{"compound": "cubic Li2RhAl", "space_group": "F-43m", "system": "(110) top surface, current in that plane and perpendicular to [1-10], single crystal with fully diffuse surfaces", "method": "r²SCAN + a Boltzmann size-effect model", "remark": "not checked against measurements; its bulk resistivity comes from a calculation that missed its lab check", "resistivity at 295 K for a film thickness of 5 nm [μΩ cm]": 16.2, "resistivity at 295 K for a film thickness of 10 nm [μΩ cm]": 12.1, "resistivity at 295 K for a film thickness of 20 nm [μΩ cm]": 9.78}
{"compound": "wurtzite AlN with Ca on 8.33% of the cation sites and Zr on 8.33% of the cation sites", "system": "stress-free, one quasi-random Al40Ca4Zr4N48 cell, single domain", "method": "DFT (r2SCAN)", "remark": "not checked against measurements", "elastic constant C11 [GPa]": 326, "elastic constant C12 [GPa]": 136, "elastic constant C13 [GPa]": 115, "elastic constant C33 [GPa]": 288, "elastic constant C44 [GPa]": 100}